First-principles data

Q: What does HSE06 on r2SCAN+rVV10 geometries give for the AbC AcB structure of the antiparallel (AP) bilayer with SnS$_2$ above HfS$_2$ (stacking written from the bottom layer up, anion sites capitalized, lattice mismatch fully accommodated by strain) (remark: not checked against measurements)?
A: The calculated electronic band gap is 2.1 eV.

Task: estimate the LAK on r2SCAN geometries result for 3C-SiC (F-43m) at a substitutional Bi doping level of 7.6×10²⁰/cm³ (1.56% of Si sites) (neutral dopants in a periodic supercell, undoped r2SCAN lattice parameters, without SOC) (remark: not checked against measurements).
Answer: free electrons per dopant 1

Task: estimate the scalar-relativistic r2SCAN result for a neutral Na atom interacting with a neutral Ar atom in vacuum (state: lowest found, ratio: interaction energy / unscreened nuclear repulsion energy) (remark: not checked against measurements).
Answer: Coulomb screening function at an internuclear distance of 0.9 Å 0.0253, Coulomb screening function at an internuclear distance of 1 Å 0.0201, Coulomb screening function at an internuclear distance of 1.1 Å 0.0162, Coulomb screening function at an internuclear distance of 1.2 Å 0.0128, Coulomb screening function at an internuclear distance of 1.3 Å 0.00984 and Coulomb screening function at an internuclear distance of 1.4 Å 0.00739

Q: What does transition-state theory on HSE06-D3(BJ)//r2SCAN+rVV10 (no better than guessing on published processes) give for the initial uptake of tetrakis(dimethylamido)molybdenum with no inhibitor on wurtzite CoO(0001) with 5.7 bridging OH per nm² (a model of cobalt's native oxide) versus amorphous SiO2 with 4.1 OH per nm² (p$_{precursor}$ = 10 Pa) (remark: r2SCAN+rVV10 missed its lab check on sticking probabilities; first steps on ideal surfaces, not a film's selectivity; one patch of a glass that a learned potential made; the slab has a lower form; this approach missed its lab check on selectivity; uptake on SiO2 may be too high)?
A: The log₁₀(r(oxidised Co)/r(SiO$_2$)), T = 150 °C is 0.0, the log₁₀(r(oxidised Co)/r(SiO$_2$)), T = 250 °C is 0.0 and the log₁₀(r(oxidised Co)/r(SiO$_2$)), T = 350 °C is 0.0.

Q: What does RPBE+D4 give for C at the coincidence interface of Ru(0001) with two sheets of graphene (one solute atom per 0.82 nm², matched at 13:16 surface cells, rotated by 13.9°, graphene strained by -1% and -1%) (remark: not checked against measurements; an idealized interface, with no sites tried inside the graphene)?
A: The minimum segregation energy over all sites, relative to an interstitial site in bulk Ru (negative if bound) is -0.47 eV.

Q: What does scalar-relativistic Hartree-Fock give for an isolated pair of neutral S and Cs atoms (lowest electronic state found, relative to the separate atoms) (remark: not checked against measurements)?
A: The interaction energy at a separation of 1.2 Å is 84.45 eV, the interaction energy at a separation of 1.3 Å is 57.59 eV, the interaction energy at a separation of 1.4 Å is 39.13 eV, the interaction energy at a separation of 1.5 Å is 26.68 eV, the interaction energy at a separation of 1.6 Å is 18.37 eV and the interaction energy at a separation of 1.8 Å is 8.662 eV.

Q: What does r2SCAN give for H$_{i}$-B$_{Si}$ in low quartz (silica) (q = 0) (remark: such values missed their lab check)?
A: The initial-state Si 2p BE shift vs. the perfect crystal (avg. of 2 atoms, 4.1 Å from defect center) is 0.15 eV, the initial-state ΔBE(O 1s) vs. defect-free crystal (single atom at r = 4.2 Å from defect center) is 0.03 eV and the initial-state ΔBE(O 1s) vs. defect-free crystal (single atom at r = 5.2 Å from defect center) is 0.11 eV.

Q: What does ωB97M-V//ωB97X-D3(BJ) give for gaseous SeH(iPr) (name: hydrido(isopropyl)selenium)?
A: The vertical ionisation energy (VIE) is 8.68 eV.

Task: estimate the ωB97M-V//ωB97X-D3(BJ) result for the gas-phase dissociative electron attachment e⁻ + RuCpCl → RuCp + Cl⁻ (remark: not checked against measurements).
Answer: thermochemical reaction threshold ΔE(0 K) 1.26 eV

Q: What does r2SCAN + T-matrix and Boltzmann transport give for the In$_{Al}$ defect in aluminum arsenide (neutral charge state) (remark: this method missed its lab check)?
A: The κ$_{ph}$ (T = 300 K, n$_{def}$ = 1 × 10¹⁷ cm⁻³) is 100 W m-1 K-1, the phonon thermal conductivity at 300 K and a defect density of 1 × 10¹⁸ cm⁻³ is 96.2 W m-1 K-1, the lattice thermal conductivity at 300 K for a defect concentration of 1 × 10¹⁹ cm⁻³ is 77.0 W m-1 K-1, the phonon thermal conductivity at 300 K and a defect density of 1 × 10²⁰ cm⁻³ is 39.4 W m-1 K-1 and the lattice thermal conductivity (LTC) with 1 × 10^21 defects/cm^3 at T = 300 K is 14.9 W m-1 K-1.

Q: What does r2SCAN give for a Zn atom (neighbours O at 1.98, 2.00, 2.01 and 2.19 Å; H at 1.66 Å; nearest metal Ga at 3.02 Å; 1.66 Å from the defect) at interstitial H (charge 0; as H on metal; nearest metals Zn at 1.7 Å, Ga at 1.9 Å, In at 2.9 Å, Ga at 3.1 Å and In at 3.1 Å) in amorphous 2:2:1 indium-gallium-zinc oxide (remark: a learned potential made the glass; the structure isn't a minimum in HSE06; this form is never the stable one in HSE06)?
A: The s-channel spin population in the atom's projector augmented-wave sphere is -0.005 electrons, the p-electron spin moment of the atom within its PAW sphere is 0.008 electrons and the d-projected spin population within the atomic PAW sphere is 0.086 electrons.

Task: estimate the HSE06 on r2SCAN+rVV10 geometries result for antipolar orthorhombic (Pbca) Hf$_{0.5}$Zr$_{0.5}$O$_2$ doped with 3.12 cat.% Mg, charge-compensated by oxygen vacancies on 1.56% of the O sites (epitaxial constraint: polar phase (111), biaxial strain -2%, orientation of lowest energy for this phase, 1 SQS, Zr$_{16}$Hf$_{15}$MgO$_{63}$) (remark: not checked against measurements).
Answer: calculated electronic band gap (counting any defect levels) 5.5 eV

Q: What does rev-vdW-DF2 give for TiI/C54-TiSi$_2$(111) (Si-terminated, Si precoverage 8.8 nm⁻²) (in-plane cell area 1.36 nm²)?
A: The total net Bader charge summed over the adsorbate atoms is 0.77 e, the ΔΦ$_{ads}$ is 0.20 eV and the ω$_{max}$ of the adsorbate (harmonic) is 292 cm⁻¹.

Q: What does r2SCAN give for a (211) slab of silicon in Fd-3m, No. 227 (18.9 Å slab, relaxed in the 1×1 cell, a cut that shares one atomic plane's atoms between the two sides) (remark: may depend on the slab's thickness; the slab may have begun to change phase, so it may depend on the thickness; may be a surface state)?
A: The ionization energy from the highest occupied level is 4.94 eV.

Q: What does rev-vdW-DF2 give for the reaction SiBrI3* → SiI3* + Br* on Si-terminated TiSi(210) (axes b < c < a) (remark: this method missed its lab check; an adsorbate has partly split; it probably has a faster way to split; no saddle was found on the path)?
A: The barrier along the proposed path, relative to the adsorbed reactant is 0.18 eV.

Q: What does r2SCAN + a Boltzmann size-effect model give for theta-CuGa2 in P4/mmm ((111) top surface, current along [1-10], single crystal with fully diffuse surfaces) (remark: not checked against measurements; its bulk resistivity comes from a calculation that missed its lab check)?
A: The resistivity of a 5 nm wide square wire at 295 K is 25.9 μΩ cm, the resistivity of a 10 nm wide square wire at 295 K is 15.9 μΩ cm and the resistivity of a 20 nm wide square wire at 295 K is 10.9 μΩ cm.

Task: estimate the r2SCAN result for interstitial W in amorphous WN (geometry-optimized from the largest cavities, site average) (remark: this method missed its lab check; a learned potential made the glass; single hops understate the barrier to diffusion).
Answer: E$_m$ of the easiest single hop 1.55 eV and solution energy at the saddle point of the lowest-barrier hop, relative to bulk W 2.24 eV

Q: What does HSE06 ΔSCF on r2SCAN+rVV10 geometries give for an F atom (bonded to Si of the surface; F-surface Si 1.61 Å) of reacted XeF2 (split into Xe (with no bond to the surface) and 2 × F (on Si)) on amorphous Si$_3$N$_4$ with NH$_2$ and NH surface densities of 4.3 and 4.3 nm⁻², respectively (at a coverage of 0.86/nm²) (remark: its lab check passed, but had no case like this; one small patch, and a learned potential made the glass; the surface is metastable, as it has a lower form; other products may be lower)?
A: The F 1s XPS binding energy referred to the vacuum level of the surface before adsorption and calibrated to a single measured peak is 690.29 eV.

Task: estimate the LAK on r2SCAN geometries result for an O atom (bonded to 3 In and 1 Zn; 2.99 Å from the defect) at an O vacancy holding one H (charge +1; as H on metal; the missing O was bonded to 2 In and 1 Zn; nearest metals In at 2.0 Å, Zn at 2.1 Å, In at 2.2 Å, In at 3.1 Å and Zn at 3.7 Å) in amorphous In-Zn-O with In:Zn = 1:1 (remark: such values missed their lab check; a learned potential made the glass).
Answer: ¹⁷O NMR quadrupolar coupling parameter C_Q 1.80 MHz

Task: estimate the ωB97M-V//ωB97X-D3(BJ) result for the gas-phase ligand-transfer reaction leading from MoF$_6$ + Al(N(CH$_3$)$_2$)3 to Mo(N(CH$_3$)$_2$)F$_5$ + Al(N(CH$_3$)$_2$)2F (remark: not checked against measurements).
Answer: Δ$_r$H(298 K) -113.6 kJ/mol, molar Gibbs energy change on reaction at 100 °C and a pressure of 1 bar -132.8 kJ/mol, molar Gibbs energy change on reaction at 200 °C and a pressure of 1 bar -137.1 kJ/mol, molar Gibbs energy change on reaction at 300 °C and a pressure of 1 bar -141.2 kJ/mol and molar Gibbs energy change on reaction at 400 °C and a pressure of 1 bar -145.3 kJ/mol

Q: What does PBEsol ΔSCF on r2SCAN+rVV10 geometries give for a surface Hf atom (bonded to 6 O, and to 2 F of the adsorbate; 2.0 Å below the adsorbate-free surface's top heavy atom) beside the adsorbed product of the step O-MoF5* + H2O → O-MoF4(OH)* + HF (earlier: MoF6 binds at O-H and loses F as HF) on hydroxylated (-111) surface of monoclinic HfO$_2$ with 2.3 terminal and 2.3 bridging OH groups per nm² (at a coverage of 0.76/nm²) (remark: its lab check passed, but had no case like this; the product may have lower forms; less sure for a transition metal in a compound)?
A: The hafnium 4f7/2 core-electron binding energy shift (ΔCEBE) from the same level in the substrate is 0.34 eV.

Task: estimate the PBEsol ΔSCF on r2SCAN+rVV10 geometries result for a surface Mo atom (bonded to 10 Mo, and to C and O of the adsorbate; 0.1 Å above the adsorbate-free surface's top heavy atom) beside intact adsorbed tBuCOOH on bare Mo(110) (coverage 0.89 per nm²) (remark: its lab check passed, but had no case like this).
Answer: binding energy of the Mo 3d5/2 photoemission line (zero at the Fermi level, calibrated using one measured line) 227.77 eV and molybdenum 3d5/2 core-electron binding energy shift (ΔCEBE) from the same level in the substrate -0.12 eV

Q: What does unimolecular rate theory on ωB97M-V//PBE0-D3(BJ) give for gaseous AlH2Cl (10 Pa diluted in 100 Pa N$_2$) (remark: this method missed its lab check on main-group rates)?
A: The log₁₀ of the overall single-step unimolecular decomposition rate (s⁻¹) at 100 °C is -30.2, the log₁₀ of the overall single-step unimolecular decomposition rate (s⁻¹) at 200 °C is -21.4, the log₁₀ of the overall single-step unimolecular decomposition rate (s⁻¹) at 300 °C is -15.7 and the log₁₀ of the overall single-step unimolecular decomposition rate (s⁻¹) at 400 °C is -11.8.

Q: What does r2SCAN give for O$_{i}$-F$_{i}$ in 4H-silicon carbide in P6$_3$mc, No. 186 (polytype 4H, total charge Q = -1, local symmetry Cs)?
A: The bond length r(O–C) in the defect centre is 1.433 Å, the shortest F–Si bond length at the defect is 1.852 Å and the total magnetic moment (spin contribution) is 0 μ_B.

Task: estimate the one-shot HSE06 on r2SCAN+rVV10 orbitals and geometries result for a t-Hf$_{0.5}$Zr$_{0.5}$O$_2$ (100) slab in vacuum (P42/nmc, 8 cation layers) (2 O replaced (2 F for each) per 37 Å² surface cell per side, layer-by-layer Hf/Zr ordering, indices of the 3.6 × 3.6 × 5.2 Å bulk cell) (remark: not checked against measurements; it may have no barrier to the lower form; only metastable; the k-mesh can miss a band edge).
Answer: electron affinity (EA) based on the bulk conduction band edge, averaged over the top and bottom surfaces 4.59 eV

Task: estimate the transition-state theory on ωB97M-V//PBE0-D3(BJ) result for the gas-phase reaction AlCl2(NHtBu) → AlCl2(NH2) + Me2C=CH2 (remark: not checked against measurements).
Answer: log10 of the HPL rate constant k∞ in s⁻¹ at 200 °C -19.5, log10 of the HPL rate constant k∞ in s⁻¹ at 300 °C -13.6 and log10 of the HPL rate constant k∞ in s⁻¹ at 400 °C -9.4

Task: estimate the DLPNO-CCSD(T)/CBS//B3LYP-D4 plus ωB97M-V/SMD solvation with no outer waters and a literature proton hydration energy result for [Pb(H$_2$O)$_6$]²⁺ = [Pb(OH)(H$_2$O)$_4$]⁺ + H$_2$O + H⁺ (aqueous) (remark: the same calculation in ωB97M-V/SMD missed its lab check; the method's mean absolute error on like measurements is 4.4 log units).
Answer: acid dissociation exponent at 25 °C 5.8

Task: estimate the DD-PBE0 result for N on O's site in amorphous In-Ga-Zn oxide (In:Ga:Zn = 4:2:3) (at an O site originally bonded to Zn at 1.90 Å, In at 2.05 Å, In at 2.19 Å, Fermi level at the conduction band minimum, against ½N2 and ½O2) (remark: a learned potential made the glass; not checked against measurements, and a related check on crystals missed; a single hole may be bound too weakly; one site in one model; may include the glass's own relaxation).
Answer: charged-state formation energy (q = 0) 4.57 eV

Task: estimate the PBE0-D3(BJ)//ωB97X-D3(BJ) result for the gas-phase dissociative electron attachment e⁻ + Si(NMe2) → Si + NMe2⁻ (remark: not checked against measurements).
Answer: thermochemical reaction threshold ΔE(0 K) 3.46 eV

Task: estimate the r2SCAN+rVV10 with HSE06 band edges result for the Br$_{S}$ defect in 2H-molybdenum disulfide (remark: a charge may not be stable; this method missed its lab check).
Answer: lower limit of the stable charge states -1 e

Task: estimate the harmonic transition-state theory on optB88-vdW//rev-vdW-DF2 result for the reaction SiH2F* → SiH2* + F* on Ir(211) (remark: the same calculation in rev-vdW-DF2 missed its lab check on barriers).
Answer: log10 of the site-normalized backward rate constant in s⁻¹ at unit coverages, 300 °C 7.8

Q: What does r2SCAN give for α-hafnium (r²SCAN geometry)?
A: The specific Sharvin conductance, (0001) plane is 0.575 ×10¹⁵ S/m², the specific Sharvin conductance, (10-10) plane is 0.509 ×10¹⁵ S/m², the specific Sharvin conductance, (11-20) plane is 0.518 ×10¹⁵ S/m² and the specific Sharvin conductance, (10-11) plane is 0.522 ×10¹⁵ S/m².